formula & symmetry & case & functional & remark & result \\
\hline
a-InGaZnO (In:Ga:Zn = 2:1:3) & - & metal atom (of those within 4 Å) whose 1s level changes most at interstitial H (charge +1) & DFT-r2SCAN & such values missed their lab check, which had only other elements; a learned potential made the glass; some sites include a lasting rearrangement of the glass & size of the quadrupole coupling C_Q of ¹¹⁵In (mean over 12 sites where that is In) 204 MHz; size of the quadrupole coupling C_Q of ¹¹⁵In (lowest of 12 sites where that is In) 33 MHz; size of the quadrupole coupling C_Q of ¹¹⁵In (highest of 12 sites where that is In) 290 MHz; scatter (1σ) of the size of the quadrupole coupling C_Q of ¹¹⁵In (over 12 sites where that is In) 76 MHz; size of the quadrupole coupling C_Q of ¹¹⁵In (mean over the 6 sites where it's bonded to 5 O) 218 MHz; size of the quadrupole coupling C_Q of ¹¹⁵In (mean over the 5 sites where it's bonded to 6 O) 196 MHz \\
wurtzite GaN co-doped with Mg (16.7% of cation sites) and Ti (16.7% of cation sites) & - & (0001)-oriented film at +2% biaxial strain, single Ga$_{32}$Mg$_8$Ti$_8$N$_{48}$ special quasirandom structure, lowest unconstrained polarization-switching path found for 48 formula units & HSE06 on r2SCAN+rVV10 geometries & not checked against measurements & switching barrier 70.6 meV per formula unit \\
rupture of the Si-O bond of Si(OH)$_2$-O in cyclic Si(OH)$_2$O(SiH$_2$O)$_3$ by HF in water, Si(OH)$_2$O(SiH$_2$O)$_3$ serving as a cluster model of SiO$_2$ & - & 3 additional explicit water molecules, 1 M etchant, associative mechanism & ωB97M-V/SMD//B3LYP-D4 & this method missed its lab check & Gibbs energy of the first transition state relative to the separated reactants (Si-F forms and 3 H transfers, 25 °C) 55.3 kJ/mol; Gibbs energy of the first intermediate relative to the separated reactants (adduct, 25 °C) 15.7 kJ/mol; Gibbs energy of the second intermediate relative to the separated reactants (adduct, 25 °C) 37.6 kJ/mol; Gibbs energy of the third transition state relative to the separated reactants (H transfer, 25 °C) 43.5 kJ/mol; Gibbs energy of the third intermediate relative to the separated reactants (adduct, 25 °C) 43.0 kJ/mol \\
amorphous-phase InGaZnO$_4$ & - & Zn atom (neighbours O at 1.90, 1.92 and 2.01 Å; nearest metal In at 2.95 Å; 1.65 Å from the defect) with the most spin in its sphere at an O vacancy with one H 3.5 Å away (charge 0; as H on metal; the missing O was bonded to 1 In, 1 Ga and 2 Zn; the metals nearest to the vacant site are Zn at 1.6 Å, Ga at 2.1 Å, Zn at 2.2 Å, Zn at 2.2 Å and Zn at 3.6 Å) & HSE06 on r2SCAN geometries & a learned potential made the glass; this form is never the stable one in HSE06 & net s spin on the atom (in its PAW sphere) 0.030 electrons; net p spin on the atom (in its PAW sphere) 0.041 electrons; net d spin on the atom (in its PAW sphere) 0.006 electrons \\
free-standing (101) slab of polar orthorhombic (Pca21) ZrO$_2$ with 8 cation layers & - & ε$_{biaxial}$ = -1.5%, bare slab, polar axis ∥ [001] & PBEsol on r2SCAN+rVV10 geometries & not checked against measurements & energy of the equally strained crystal that it was cut from relative to the bulk monoclinic (P21/c) phase without strain 64.1 meV per cation \\
CH$_3$CH$_2$I* → C$_2$H$_5$* + I*, Ru(0001), 1.9 chd nm⁻² precoverage & - & 1.59 nm² cell, chd: 1,3-cyclohexadiene & harmonic transition-state theory on r2SCAN+rVV10//rev-vdW-DF2 & the same calculation in rev-vdW-DF2 missed its lab check on clean surfaces' barriers; further bonds break past the saddle & log10 of the forward rate constant in s⁻¹ (200 °C) 11.8; log10 of the forward rate constant in s⁻¹ (300 °C) 12.0; log10 of the forward rate constant in s⁻¹ (400 °C) 12.1; log10 of the backward rate constant in s⁻¹ (300 °C, per site at unit coverages) -2.6 \\
association complex formed by ReCl$_5$ and SiH$_2$Cl$_2$ in the gas phase before they exchange ligands to yield ReHCl$_4$ and SiHCl$_3$ & - & triplet multiplicity & r2SCAN-D4//ωB97X-D3(BJ) & not checked against measurements; strong spin-orbit coupling is left out & enthalpy at 298 K relative to the separated reactants -7.2 kJ/mol \\
α-cristobalite SiO$_2$(101) at a hydroxyl coverage of 4.9 nm⁻² (one OH per silanol Si) & - & reaction O-InMe2* + tBuOH → O-InMe(OtBu)* + CH4 (co-reactant's ligand exchange; following O-H* + InMe3 → O-InMe2* + CH4; the grafted In is bonded to one O and one OH of the surface), computational cell spanning 1.63 nm^2 & r2SCAN+rVV10 & - & highest occupied level of the slab (before the step, relative to vacuum) -6.59 eV; lowest unoccupied level of the slab (before the step, relative to vacuum) -1.40 eV; change in the cell's outward dipole (at the transition state, from the surface before the step) 0.40 e Å \\
wurtzite AlN & P63mc & Ga on Al's site next to O on N's site, charge 0, spin 1/2, about Cs symmetry, nucleus: Ga with 3 N at 1.96 to 1.97 Å, part of the defect and with the most spin & DD-PBE0 on HSE06 geometries & this charge is never the stable one & quadrupole coupling eQVzz/h of ⁶⁹Ga 17.2 MHz; net spin on the atom (in its Voronoi cell) 0.388 electrons \\
aqueous cleavage of the Si-O bond of SiF$_3$-OSi(OH)$_3$ (a cluster model of SiO$_2$) by water (helped by acetic acid) & - & 3 additional explicit water molecules, 1 M etchant, associative mechanism & ωB97M-V/SMD//B3LYP-D4 & this method missed its lab check; a lower path may exist & Gibbs energy barrier at 25 °C (largest rise from the reactants or any minimum reached first) 33.8 kJ/mol; log10 of the Eyring rate per bond in s⁻¹ (25 °C, 1 mol/L of etchant) 6.9; log10 of the second-order Eyring rate constant per bond in L mol⁻¹ s⁻¹ (25 °C, dilute limit) 6.9 \\
a-InGaZnO (In:Ga:Zn = 1:3:6) & - & O atom (bonded to 1 Ga and 3 Zn; 3.20 Å from the defect) at an O vacancy with one H 3.6 Å away (charge -1; as H on metal; the missing O was bonded to 4 Zn; the metals nearest to the vacant site are Zn at 1.6 Å, In at 1.6 Å, Zn at 1.9 Å, Zn at 3.3 Å and Zn at 3.5 Å) & DFT-r2SCAN & not checked against measurements; a learned potential made the glass; metals trap two of the electrons, and in HSE06 such forms are almost never as stable as charge +1; without the cell's charged background, about 0.2 eV higher per unit of positive charge; with the core hole its sign may differ & initial-state O 1s binding-energy shift (relative to its element's mean in the defect-free film) -0.45 eV; initial-state O 1s binding-energy shift (relative to the same atom without the defect) -0.01 eV \\
zinc-blende GaP & F-43m & Si on Ga's site next to a vacancy of P, charge 0, atom: P with 1 Si at 2.32 Å and 3 Ga at 2.36 to 2.38 Å, 2.3 Å from the defect & HSE06 ΔSCF on r2SCAN geometries & such values missed their lab check, which had only other elements; one k-point can split like atoms by about 0.3 eV & core-level P 2p binding-energy shift (relative to the perfect crystal) 0.06 eV \\
indium gallium oxide (amorphous, 1 In per 5 Ga) & - & O atom (bonded to 3 Ga at 1.88 to 1.95 Å), sample 4, generated by quenching, no defect introduced & HSE06 on r2SCAN geometries & such values missed their lab check; a learned potential made the glass & quadrupole coupling C_Q of ¹⁷O 3.24 MHz \\
reaction 1/2 [Cu(Me-amd)]2(g) + Zn(C2H5)2(g) → Cu(s) + Zn(Me-amd)(C2H5)(g) + 1/2 C2H4(g) + 1/2 C2H6(g) & - & Me-amd: N,N'-dimethylacetamidinate & RPBE//rev-vdW-DF2 & this method missed its lab check, putting depositions too far uphill & electronic reaction energy -0.72 eV; reaction free energy with each gas at 1 bar (200 °C) -1.20 eV; reaction free energy with each gas at 1 bar (300 °C) -1.30 eV; reaction free energy with each gas at 1 bar (400 °C) -1.39 eV \\
ferroelectric orthorhombic HfO$_2$ & - & Mg-for-Hf substitution, total spin moment of 0 μB in the 0 charge state and 1 μB in the -1 charge state & DFT-r2SCAN & one charge is never the lowest (negative U); one vibration describes it poorly; such barriers missed their lab check, and real ones can be far lower & classical capture barrier from the configuration-coordinate curves (hole capture at charge -1) 0.55 eV \\
GaP (F-43m) with a substitutional sulfur concentration of 1.5×10²¹ cm⁻³ (6.25% of the phosphorus sublattice) & - & periodic dopants in charge state q = 0, undoped lattice parameters from r2SCAN, w/o SOC & TASK on r2SCAN geometries & the same calculation in HSE06 missed its lab check & calculated change in the band gap on doping (between the host-like band edges) 0.019 eV \\
extra hydrogen atom in an interstitial position near the boundary between Al$_2$O$_3$ (amorphous) and In$_2$O$_3$(001) (bixbyite) & - & at a depth of 2.1 Å inside bixbyite In$_2$O$_3$ measured from interface 1, with 1 O bond(s) in the +1 charge state and 1 In bond(s) in the -1 charge state & DFT-r2SCAN & one site in one model; one charge is only metastable; its depth differs with its charge; the same calculation in HSE06 missed its lab check & transition level above valence band of bixbyite In2O3 (+1/0) 4.41 eV \\
CdS & F-43m & in tension along [100], other stresses relaxed & DFT-r2SCAN & past the first instability in r2SCAN & volume change (at 55% tensile strain) 13.8 %; volume change (at 57.5% tensile strain) 9.5 % \\
reaction NiCp(NO)* → Ni(cyclo[CCHCHCHCH])(NO)* + H* on Al/Ni-terminated NiAl(110) precovered with 22.4 Ni per nm² & - & periodic surface cell of 0.94 square nanometres & r2SCAN+rVV10//rev-vdW-DF2 & the same calculation in rev-vdW-DF2 missed its lab check on clean surfaces' barriers; the surface itself rearranges; may include the slab's own magnetism; the layer rearranges into a higher form than its reference, and a lower one may exist; it binds differently on the clean surface & energy of the transition state less that on the clean surface, both relative to the gas -1.61 eV \\
Cu substituting for Mo at the coincidence interface of tetragonal MoSi$_2$(110) with N-terminated wurtzite AlN(000-1) & - & one impurity atom per 0.71 nm², near-coincidence match of 4:9 surface cells, in-plane rotation 0.1°, misfit accommodated by straining AlN -2.8% and -3.1% & RPBE & the same calculation in r2SCAN missed its lab check; an idealized interface, with no sites tried inside the AlN; may depend strongly on the coverage; the conductor would break within itself first; the fracture surfaces are metastable & Rice-Wang change in the work of separation per solute atom (negative if embrittling) (solute on the MoSi2 fracture surface) -1.96 eV \\
the reaction Al(C2H5)2(CH3O)* → Al(C2H5)2* + CH3O* on Al-terminated D023-ZrAl3(110) & - & - & harmonic transition-state theory on optB88-vdW//rev-vdW-DF2 & the same calculation in rev-vdW-DF2 missed its lab check on barriers; a reactant or product has no intact minimum & log10 of the forward rate constant in s⁻¹ (200 °C) 6.9; log10 of the forward rate constant in s⁻¹ (300 °C) 7.9; log10 of the forward rate constant in s⁻¹ (400 °C) 8.6; log10 of the reaction probability per collision from the gas (300 °C) 0.0 \\
Sb on Si's site near the interface of SiO2 on Si0.75Ge0.25(001) strained to Si & - & 1.7 Å into the amorphous SiO2 from interface 1, at a site bonded to 4 O, Fermi level at the VBM of Si0.75Ge0.25, against rhombohedral Sb and Si & HISS & one site in one model; includes a wider rearrangement of the stack; not checked against measurements & formation energy (charge +1) 5.21 eV; formation energy (charge 0) 5.44 eV \\
zircon-type HfSiO$_4$ & - & N–Y complex ($\mathrm{N_{O}}$–$\mathrm{Y_{Hf}}$), charge 0, spin 1, about Cs symmetry, nucleus: Y with 7 O at 2.19 to 2.38 Å and 1 N at 2.68 Å, part of the defect, 2.68 Å from the atom with the most spin & PBEsol on HSE06 geometries & - & net spin on the atom (in its Voronoi cell) 0.015 electrons \\
Ir3Ta & Pm-3m & cleavage on the (111) plane, L12 structure, cut between atomic planes 2.25 Å apart, with Ir and Ta outermost on both sides & DFT-r2SCAN & - & density of broken bonds 45.6 per nm²; longitudinal elastic stiffness along the plane's normal 720 GPa \\
supported Re_2 cluster on bare TiC(100) & - & lowest total energy among the structures sampled, no cluster-surface reaction & RPBE & the same calculation in r2SCAN+rVV10 missed its lab check & binding energy per atom against isolated adatoms (positive if bound) 0.39 eV; energy to detach one atom as an isolated adatom 0.78 eV; energy per atom relative to the bulk metal 2.67 eV; binding energy per atom against free atoms (positive if bound) 4.37 eV \\
Mo & No. 229 & ordered S-for-Mo substitution (1 per 16 Mo sites), cell formula Mo$_{15}$S, SG P4mm, charge 0, tensile axis [100], other σ$_{ij}$ = 0 & RPBE & not checked against measurements; the cell distorts with no load, and only one orientation of that was followed; earlier instabilities weren't tested & ideal tensile strength (first peak of the true stress) 18.3 GPa; engineering tensile strain at the peak stress 15 %; change in the ideal tensile strength from the pure host's -33.3 % \\
wurtzite GaN & P63mc & S on N's site next to a vacancy of Ga, charge -1, spin 1/2, about C1 symmetry, nucleus: Ga with 4 N at 1.93 to 1.95 Å, 1.93 Å from the atom with the most spin & DD-PBE0 on HSE06 geometries & the isotropic part lacks core polarization & isotropic ⁶⁹Ga hyperfine coupling a -99.8 MHz; axial ⁶⁹Ga hyperfine coupling b (A∥ = a + 2b) 1.03 MHz \\
Ti(CH3CH(CH3)O)4 adsorbed on Si-terminated C54-TiSi2(111) precovered with 7.7 CH3 per nm² & - & periodic surface cell of 1.82 square nanometres & rev-vdW-DF2 & the surface itself rearranges; an adsorbed state may be short-lived & longest C-C bond length within the adsorbate 1.53 Å; longest Ti-O bond length within the adsorbate 1.83 Å; C-O bond length within the adsorbate 1.42 Å \\
gaseous [AlMe2Cl]2 & - & name: chlorodimethylaluminium dimer & binary-encounter-Bethe (BEB) theory on G0W0 levels//ωB97X-D3(BJ) & not checked against measurements & total electron-impact ionization cross section at 100 eV 24.3 Å²; total electron-impact ionization cross section at 200 eV 18.6 Å²; total electron-impact ionization cross section at 500 eV 10.6 Å²; total electron-impact ionization cross section at 1000 eV 6.32 Å² \\
Ce-substituted wurtzite Zn$_{0.67}$Mg$_{0.33}$O (cation-site fraction 2.08%) with compensating cation vacancies (cation-site fraction 2.08%) & - & stress-free, one Zn$_{30}$Mg$_{16}$CeO$_{48}$ SQS, most favourable unconstrained ferroelectric reversal path identified in a cell of 48 f.u. & DFT (LDA) & not checked against measurements; its saddle is one of uniform reversal & switching barrier 52.7 meV per formula unit \\
AlH(CH$_3$)$_2$ on aluminum-terminated γ-TiAl(110) with a pre-existing chlorine coverage of 8.8 atoms per nm² & - & periodic surface cell of 1.37 square nanometres & r2SCAN+rVV10//rev-vdW-DF2 & the same calculation in rev-vdW-DF2 missed its lab check on clean surfaces; the surface itself rearranges; the layer rearranges into a lower form than its reference; it may split as it lands; the layer has a lower arrangement that the search missed; the search may have missed a lower arrangement of the layer; may include a further rebuilding of the surface; the layer is metastable; the slab's lower magnetic state isn't used & adsorption energy (negative if bound) -1.58 eV \\
elementary step *CH$_3$N(CH$_3$)CH$_2$C(CH$_2$)O → *CH$_3$N(CH$_3$)CHC(CH$_2$)O + *H on the Ni/Si-terminated (010) facet of NiSi in the cell setting with b < a < c & - & - & harmonic transition-state theory on r2SCAN+rVV10//rev-vdW-DF2 & the same calculation in rev-vdW-DF2 missed its lab check on barriers & log10 of the forward rate constant in s⁻¹ (200 °C) 7.7; log10 of the forward rate constant in s⁻¹ (300 °C) 9.0; log10 of the forward rate constant in s⁻¹ (400 °C) 9.9; log10 of the backward rate constant in s⁻¹ (300 °C, per site at unit coverages) 1.3 \\